| formula | symmetry | theory | remark | average electron effective mass [m_0] |
|---|---|---|---|---|
| CdPb₂I₆ | C2/m | LDA | - | 0.38 |
| NaIrS₂ | P-3m1 | r2SCAN | - | 0.41 |
| ScWN3 | P21/m | r2SCAN | - | 0.73 |
| KCuO | Cmcm | HSE03 | doubtful | 1.16 |
| HfPt2S3Se3 | P3m1 | HSE06+D3(BJ) | - | 0.38 |
| Sr₂CP₂ClBr | Cm | PBEsol | doubtful | 2.81 |
| InSbGeS₄ | R3m | EV93 | - | 0.47 |
| Ba₄PBiO | I4mm | TASK | - | 0.32 |
| K₃SeO₄H | P-43m | SG4 | doubtful | 4.02 |
| CdZn₃Te₂S₂ | Amm2 | r2SCAN | - | 0.15 |
| BaSr₂Ca₃Si₂Cl₄ | C2 | HSE06 | doubtful | 0.45 |
| Sr₄Zr₃PbO₁₂ | Im-3m | BEEF-vdW | - | 0.37 |
| Ga2Se5 | C2/m | r²SCAN+D3(BJ) | - | 0.23 |
| Rb₂Pt | Fm-3m | r2SCAN | - | 0.63 |
| Zn₃CdGa₂P₂N₈ | P1 | r2SCAN | - | 0.28 |
| ordered ZnSe₀.₅Te₀.₅ | I-42d | PBEsol+D3(BJ) | - | 0.09 |
| MgGeAsP | I2₁2₁2₁ | PBEsol | - | 0.15 |
| SnZr2Se3S3 | P1 | r²SCAN+D3(BJ) | - | 0.47 |
| In₂ZnZrN₄ | Pm | PBEsol | - | 0.18 |
| BiTeSe | C2/m | MS-B86bl | doubtful: the gap is so narrow that the bands may be inverted | 0.17 |
| Na₂MnSnCl₆ | R3 | LDA | - | 1.56 |
| CdGaAlSTeSe2 | P1 | PBEsol | - | 0.17 |
| LiAg3TiS4 | P-43m | PBEsol+U | - | 0.88 |
| As₂OSe₂ | P2₁ | rMGGAC | - | 0.25 |